First-principles data

MACE-MPA-0 (machine-learned potential) predicts that La3NiIn3Ge2 (P-62m) (remark: without LO-TO splitting) has a highest zone-center phonon frequency of 143 cm-1.
EAM (force field) gives hexagonal Ni₅Mo (P6̄2m) (remark: without LO-TO splitting) a highest zone-center phonon frequency of 293 cm-1.
GGA-PBEsol gives tetragonal WTa₂O₆ (P4₂/mnm) (remark: without LO-TO splitting) a highest zone-center phonon frequency of 758 cm-1.
PET-OMat-S (machine-learned potential) gives MnCo5Ga2 (I4/mmm) (remark: without LO-TO splitting) a highest zone-center phonon frequency of 268 cm-1.
EAM (force field) predicts that tetragonal CuMoTi₂ (P4/mmm) (remark: doubtful: it relaxed to a cell whose proportions differ from the given one's by over 8%; without LO-TO splitting) has a highest zone-center phonon frequency of 250 cm-1.
MACE-MPA-0 (machine-learned potential) predicts that rhombohedral Zn₂Ca₂SrSi₂ (R3̄m) (remark: without LO-TO splitting) has a highest zone-center phonon frequency of 271 cm-1.
EAM (force field) predicts that Ta2WMo (P4mm) (remark: without LO-TO splitting) has a highest zone-center phonon frequency of 192 cm-1.
r²SCAN gives tetragonal Ga₅Co₄Mn (P4/mmm) (remark: doubtful; without LO-TO splitting) a highest zone-center phonon frequency of 257 cm-1.
PET-MAD-S 1.6 (machine-learned potential) gives tetragonal ZnCa₄Sr₃ (P4/mmm) (remark: without LO-TO splitting) a highest zone-center phonon frequency of 164 cm-1.
SevenNet-0 (machine-learned potential) predicts that rhombohedral Zn₄Sc₂MgCa (R3̄m) (remark: without LO-TO splitting) has a highest zone-center phonon frequency of 210 cm-1.
GGA-PBEsol gives Zr2RhAu6 (C2/m) (remark: without LO-TO splitting) a highest zone-center phonon frequency of 205 cm-1.
rVV10 predicts that monoclinic SnZrS₄ (P2₁/m) (remark: without LO-TO splitting) has a highest zone-center phonon frequency of 326 cm-1.
PET-MAD-S 1.6 (machine-learned potential) gives tetragonal ordered Cd₀.₆Zn₀.₄Te (I4̄m2) (remark: without LO-TO splitting) a highest zone-center phonon frequency of 187 cm-1.
GGA-PBEsol gives orthorhombic Al₆NbTi₅ (Immm) (remark: without LO-TO splitting) a highest zone-center phonon frequency of 331 cm-1.
PET-OMAD-S (machine-learned potential) gives Ca2LaN2 (R-3m) (remark: without LO-TO splitting) a highest zone-center phonon frequency of 476 cm-1.
GGA-PBEsol gives Co2Pt2NiAl (C2/m) (remark: without LO-TO splitting) a highest zone-center phonon frequency of 351 cm-1.
PET-MAD-S 1.6 (machine-learned potential) gives cubic AlRu₂W (Fm3̄m) (remark: without LO-TO splitting) a highest zone-center phonon frequency of 292 cm-1.
GGA-PBEsol predicts that orthorhombic W₄Ti₃ (Fmm2) (remark: without LO-TO splitting) has a highest zone-center phonon frequency of 245 cm-1.
GGA-PBEsol predicts that monoclinic CoRh₂Se₆ (C2/m) (remark: without LO-TO splitting) has a highest zone-center phonon frequency of 287 cm-1.
EAM (force field) predicts that tetragonal Ag₅Zr (P4/mmm) (remark: without LO-TO splitting) has a highest zone-center phonon frequency of 191 cm-1.
GGA-PBEsol predicts that hexagonal Bi₂ZnLa₆ (P6̄2m) (remark: without LO-TO splitting) has a highest zone-center phonon frequency of 174 cm-1.
SevenNet-0 (machine-learned potential) gives orthorhombic BiSc₅Se₄ (Immm) (remark: without LO-TO splitting) a highest zone-center phonon frequency of 242 cm-1.
PET-OMat-S (machine-learned potential) gives rhombohedral Sc₂SbTe (R3m) (remark: without LO-TO splitting) a highest zone-center phonon frequency of 219 cm-1.
GGA-PBEsol predicts that VWMo2Si8 (Cmm2) (remark: without LO-TO splitting) has a highest zone-center phonon frequency of 443 cm-1.
SevenNet-l3i5 (machine-learned potential) predicts that tetragonal Al₃CoRu₂ (P4/mmm) (remark: without LO-TO splitting) has a highest zone-center phonon frequency of 341 cm-1.
PET-OMat-S (machine-learned potential) predicts that tetragonal CoNbTi₂ (P4/mmm) (remark: without LO-TO splitting) has a highest zone-center phonon frequency of 268 cm-1.
MACE-MPA-0 (machine-learned potential) predicts that monoclinic AgBO₂ (C2/c) (remark: without LO-TO splitting) has a highest zone-center phonon frequency of 1055 cm-1.
SevenNet-0 (machine-learned potential) gives Ca2Mg3Au2Ga (Cm) (remark: without LO-TO splitting) a highest zone-center phonon frequency of 228 cm-1.
GGA-PBEsol predicts that CsScS2 (P63/mmc) (remark: without LO-TO splitting) has a highest zone-center phonon frequency of 356 cm-1.
PET-MAD-S 1.6 (machine-learned potential) gives tetragonal ZnAuZr₂ (P4/mmm) (remark: without LO-TO splitting) a highest zone-center phonon frequency of 182 cm-1.
MACE-MPA-0 (machine-learned potential) gives Sc3Ru2Co (P4/mmm) (remark: without LO-TO splitting) a highest zone-center phonon frequency of 259 cm-1.
SevenNet-l3i5 (machine-learned potential) predicts that TaRh2Al (I4/mmm) (remark: without LO-TO splitting) has a highest zone-center phonon frequency of 277 cm-1.